crystal	symmetry	system	method	result
LiSrZnF6	P312	(11-20) surface, 10.3 Å film	PBEsol	theoretical Eg 0.00 eV
(10-11)-oriented Cu₂Sb₃ surface	R-3c	film thickness 5.6 Å	PBEsol	surface energy 0.48 J m-2
Hg₃SnSe₄	I-42m	Al incorporated on the Sn sublattice (Al_Sn), substitution level 1/4	HSE06	ΔE_sub -1.05 eV
(100)-oriented MoKPO₅Cl surface	P4/nmm	film thickness 6.4 Å	PET-OMat-S (machine-learned potential)	surface energy 0.17 J m-2